{"formula": "Pd", "sg": "Fm-3m", "case": "Ar trapped at a vacancy, Ar next to 12 Pd", "xc": "DFT (r2SCAN)", "remark": "run without spin, though r2SCAN would give the crystal moments", "shortest argon-palladium distance [angstrom]": 2.84, "distance from Ar to the nearest ideal Pd lattice site (vacant) [angstrom]": 0.00}